First-principles data

Q: What does PBEsol, with HSE06's band energies give for rhombohedral YTlTe2 (R-3m) (carriers: electrons)?
A: The conduction-band density-of-states mass from the HSE06 band structure is 2.86 mₑ.